DFT results

Task: estimate the PET-MAD-S 1.6 (machine-learned potential) result for Zn4SSe3 (No. 26).
Answer: volume per atom 22 Å³ per atom

Task: estimate the vdW-DF2 result for In2Li2YCa (No. 164).
Answer: electronic density of states near the Fermi level (within about 0.2 eV) 0.699 states/eV per atom

Task: estimate the HSE06 result for AlTi5ZrP2 (No. 38).
Answer: formation energy per atom -0.8 eV atom⁻¹

Task: estimate the HSE06 result for In4HgP4Se (No. 160) (on the lattice of HgIn4P4S).
Answer: theoretical VBM–CBM gap 1.2 eV

Q: What does r2SCAN give for SnNb (No. 221)?
A: The D_calc is 8.950 g/cm^3, the average nearest-neighbor distance ⟨dNN⟩ is 2.943 Å, the lattice constant a is 3.399 Å and the d_min(Sn–any atom) is 2.943 Å.

Task: estimate the mBJ result for CdS (P3m1).
Answer: theoretical min. direct gap 2.606 eV
In the lab, CdS (P63mc) shows a band gap of 2.4 eV (295 K).

Task: estimate the rev-vdW-DF2 result for SnNiAu2 (No. 160).
Answer: theoretical VBM–CBM gap 0.0 eV

Q: What does SG4 give for SnIn2GeO7 (No. 8)?
A: The volume per atom is 14 Å³ per atom.

Task: estimate the r2SCAN+rVV10 result for MgSnSe2 (No. 59).
Answer: median optical excitation energy 2.781 eV

Q: What does TM give for BiSnAu (No. 215)?
A: The volume per atom is 26 Å³ per atom.

Q: What does HSE06+D3(BJ) give for Cr2S3Se (No. 156) (+0.5% biaxial strain in the (0001) plane)?
A: The theoretical min. direct gap is 0.788 eV.

Task: estimate the r2SCAN result for SnZrHf4N8 (No. 38).
Answer: lattice constant a 10.52 Å, b-axis lattice constant 3.101 Å, c 10.31 Å, D_calc 10.23 g/cm^3, average nearest-neighbor distance ⟨dNN⟩ 2.149 Å and distance from tin to the closest atom in its first coordination shell 2.145 Å

Task: estimate the OFR2 result for AlGa3AsSb3 (No. 160).
Answer: electronic density of states near the Fermi level (within about 0.2 eV) 0.031 states/eV per atom

Task: estimate the PBEsol result for CdGd3Mg2 (No. 65).
Answer: electronic density of states near the Fermi level (within about 0.2 eV) 1.152 states/eV per atom, electron spin polarization in an energy window around EF -7.17 % and maximum local spin moment 6.965 Bohr magnetons

Q: What does MACE-MPA-0+D3(BJ) (machine-learned potential) give for LiSrHfNbO6 (F-43m)?
A: The lowest q = 0 optical phonon frequency ν_opt (minus sign if imaginary) is -234.4 cm^-1.

Task: estimate the v2-sregTM result for SnSi4C (P3m1) (-2% biaxial strain in the (0001) plane).
Answer: electronic density of states near the Fermi level (within about 0.4 eV) 0.236 states/eV per atom